Calculated properties

compound, system, theory, remark, charge-state transition level (2+/0) under the CBM [eV], "thermodynamic transition level ε(+2/0) measured downwards from the CBM, after any downhill hop in each charge state [eV]", "+2/0 transition level below the conduction band, with both charges kept at one site [eV]"
O-vacancy defect in amorphous InGaZnO4, mean across sites, HSE06 (relaxed in HSE06), "a learned potential made the glass; not checked against measurements; the RPA puts such levels lower in energy; some of its traps are shallow in r2SCAN, and may ionise in a larger cell", -0.09, -0.21, 0.05